Calculations on the coherent twin boundary on (111) in GaSb [F-43m] (a rotation twin, under 3% tensile strain along the plane's normal, counting the work against that constant stress) with HSE06 on r2SCAN geometries yield a fault-induced potential step ΔV (electron potential energy), crossing towards the cation face of -0.009 eV.
Calculations on the reaction Si-O + HBr → Si-Br + H-O of one molecule with one Si-O bond in organosilicate glass (SiCOH) in porous form (methyl:Si = 2:3, cell formula Si<sub>27</sub>C<sub>18</sub>O<sub>45</sub>H<sub>54</sub>) (at one 1.63 Å bond picked for a low product, with the attacked Si bonded to 3 O and 1 C, and the leaving O to 2 Si at an angle of 151° to the bond, with the molecule beside it, before it reacts) with r2SCAN+rVV10 (remark: the glass is a bond-switching model) yield a Bader charge on Si at the site of attack of 3.15 e, a q<sub>Bader</sub>(leaving O) of -1.63 e, a Bader charge of the bromine from the molecule of -0.24 e and a Bader charge of the transferred hydrogen of 0.23 e.
With optB88-vdW//rev-vdW-DF2, we obtain for the CO<sub>2</sub>* ⟶ CO* + O* dissociation on the mixed Ru/Si-terminated (110) facet of RuSi (CsCl type) (remark: not checked against measurements) a ΔE<sub>rxn</sub> (species adsorbed separately) of -1.07 eV.
With rev-vdW-DF2, we obtain for B absorbed interstitially just under the Al-terminated RuAl(100) surface (1.4 B atoms/nm², most stable site 2.15 to 4.3 Å deep) a lowest of the three B normal-mode frequencies in a rigid host of 571 1/cm, a middle of the three vibrational frequencies of B (host atoms fixed) of 572 1/cm and a highest of the three vibrational frequencies of B (host atoms fixed) of 901 1/cm.
With r²SCAN, we obtain for an In atom (bonded to 4 O; 3.65 Å from the defect) at an O vacancy holding one H (charge -1; as H on metal; the missing O was bonded to 2 Ga and 2 Zn; nearest metals Ga at 1.3 Å, Zn at 1.8 Å, Zn at 2.0 Å, Zn at 3.1 Å and Ga at 3.6 Å) in amorphous indium gallium zinc oxide with an atomic ratio of In:Ga:Zn = 1:3:6 (remark: not checked against measurements; a learned potential made the glass; metals trap two of the electrons, and in HSE06 such forms are almost never as stable as charge +1; includes a lasting rearrangement of the glass; without the cell's charged background, about 0.2 eV higher per unit of positive charge; with the core hole its sign may differ) a ΔE<sub>B</sub>(In 1s, initial state) with respect to the pristine-film In average of 0.44 eV and an initial-state chemical shift of the In 1s XPS binding energy from the same atom's defect-free value of -0.01 eV.
With r²SCAN, we obtain for an O atom (bonded to 1 In and 2 Ga; 2.84 Å from the defect) at an O vacancy holding one H (charge -1; as H on metal; the missing O was bonded to 1 In, 2 Ga and 1 Zn; nearest metals Ga at 1.8 Å, In at 2.0 Å, In at 2.2 Å, Zn at 2.5 Å and In at 3.2 Å) in amorphous indium gallium zinc oxide with an atomic ratio of In:Ga:Zn = 1:2:1 (remark: not checked against measurements; a learned potential made the glass; the structure isn't a minimum in HSE06; metals trap two of the electrons, and in HSE06 such forms are almost never as stable as charge +1; without the cell's charged background, about 0.2 eV higher per unit of positive charge; with the core hole its sign may differ) a ΔE<sub>B</sub>(O 1s, initial state) with respect to the pristine-film O average of -0.23 eV and an initial-state chemical shift of the O 1s XPS binding energy from the same atom's defect-free value of -0.17 eV.
Calculations on the O vacancy in m-HfO<sub>2</sub> (threefold O site, charge +2, no free-carrier scattering, 1e20 defects/cm³) with r2SCAN + T-matrix and Boltzmann transport (remark: this method missed its lab check on dopants that give free carriers; the defect's scattering is probably a little low; the host's anharmonic force constants fit less well than usual; a lower structure may have been missed; this charge state may not be the stable one) yield a mean defect-induced phonon scattering rate at 1.5 THz of 4.1 ns⁻¹, a mean defect-induced phonon scattering rate at 2 THz of 16 ns⁻¹, a mean defect-induced phonon scattering rate at 3 THz of 60 ns⁻¹, a mean defect-induced phonon scattering rate at 4 THz of 74 ns⁻¹, a mean defect-induced phonon scattering rate at 6 THz of 100 ns⁻¹ and a mean defect-induced phonon scattering rate at 8 THz of 130 ns⁻¹.
With HSE06-D3(BJ)//r2SCAN+rVV10, we obtain for the reaction [C11H19O2]* + MoCl5 → Cl* + [C11H19O2]MoCl4 at a full inhibitor layer of 2,2,6,6-tetramethyl-3,5-heptanedione (enol) (bound by Hthd + NH2* → C11H19O2* + NH3; 1.7 per nm²), less one molecule per cell, on non-crystalline Si<sub>3</sub>N<sub>4</sub> with 4.3 surface NH<sub>2</sub> and 4.3 surface NH per square nanometer (1.16 nm² cell) (remark: not checked against measurements; a higher saddle may lie on the way; from a constrained structure, not a true saddle; its edge-sharing tetrahedra may be unusually reactive; its electronic state is in doubt; one patch of a glass that a learned potential made; the reference layer relaxed to a lower form; the slab has a lower form) a TS energy relative to separated reactants of 2.79 eV.
With harmonic transition-state theory on r2SCAN+rVV10//rev-vdW-DF2, we obtain for Co(tmeda)Cl<sub>2</sub>* + Al(C<sub>2</sub>H<sub>5</sub>)<sub>2</sub>* → Co(tmeda)Cl* + Al(C<sub>2</sub>H<sub>5</sub>)<sub>2</sub>Cl* on the Al/Co-terminated CoAl(110) surface (tmeda: tetramethylethylenediamine) (remark: the same calculation in rev-vdW-DF2 missed its lab check on barriers; the energy of spin polarization is rev-vdW-DF2's; may be too high, as its change with spin is borrowed; only an estimate, as no saddle converged; the slab's lower magnetic state isn't used) a log₁₀(k<sub>1</sub>/s⁻¹), forward step, per site with θ = 1 for each adsorbed reactant, T = 200 °C of 8.9, a log₁₀(k<sub>1</sub>/s⁻¹), forward step, per site with θ = 1 for each adsorbed reactant, T = 300 °C of 9.4, a log₁₀(k<sub>1</sub>/s⁻¹), forward step, per site with θ = 1 for each adsorbed reactant, T = 400 °C of 9.8 and a common logarithm of the rate constant of the back reaction in s⁻¹ per site, at 300 °C and unit coverages of 3.6.
Calculations on the reaction CH2CH* + O* → CH2C* + OH* on Pt(111) with r2SCAN+rVV10//rev-vdW-DF2 (remark: the same calculation in rev-vdW-DF2 missed its lab check) yield an energy barrier measured from the isolated adsorbed reactants of 1.49 eV.
With r2SCAN+rVV10, we obtain for the Mo/o-Hf<sub>0.5</sub>Zr<sub>0.5</sub>O<sub>2</sub>/Mo stack in short circuit ((001)-oriented Pca2_1 film, (110)-oriented metal) (8 cation planes thick, ordered alloy, bcc Mo strained to fit the film, abrupt single-domain model, polarization counted from cubic fluorite, with 1/2 O removed and 1/2 N added for each outermost cation at its top interface, polarized toward the top interface) (remark: not checked against measurements) an out-of-plane internal field E<sub>int</sub> in the film (positive if parallel to the polarization) of -1.6 MV/cm.
With r2SCAN+rVV10, we obtain for atomic O adsorbed on Ru(0001), with a quarter layer of O in hcp hollows (2×2) (coverage 0.99 per nm²) (remark: not checked against measurements; a bond of the surface opens) a binding energy to the surface (negative if bound) of -5.40 eV and an energy of adsorption from half an isolated O<sub>2</sub> molecule of -2.57 eV.
Calculations on a Ga atom (bonded to 4 O at 1.82 to 1.87 Å) in amorphous InGaZnO4 of low density (5.24 g/cm³) (defect-free, quenched sample 1) with LAK on r2SCAN geometries (remark: such values missed their lab check; a learned potential made the glass) yield a C_Q(⁷¹Ga) of 12.7 MHz.
Calculations on w-Zn<sub>0.917</sub>Mg<sub>0.083</sub>O with a 180° domain wall on (21-30) (an IDB* with a kink every 2½ cells, whose step moves those kinks, one random arrangement of 216 sites) with r2SCAN+rVV10 (remark: not checked against measurements) yield a domain wall energy per unit area of 204 mJ/m².
With r2SCAN+rVV10, we obtain for the reaction Hf(NMe2)4 → Hf(NMe2)3* + NMe2* (dissociative adsorption) on bare anatase TiO2(101) (1.16 nm² cell) a zero-point energy correction to the adsorption energy before reaction of 0.04 eV and a ΔZPE of reaction (separated reactants → product) of 0.03 eV.
With rev-vdW-DF2//r2SCAN+rVV10, we obtain for the ligand transfer Cl* + HI → I* + HCl, which hands I to a top Ni atom (originally bonded to 5 Cl) on NiCl2(10-14) (1.44 nm² cell) (remark: not checked against measurements) an energy of adsorption before the reaction step (negative if bound) of -0.39 eV, a reaction energy from the separated reactants to the separated products of -0.20 eV, an energy of the adsorbed product state with respect to the separated reactants of -0.43 eV and a product desorption energy of 0.23 eV.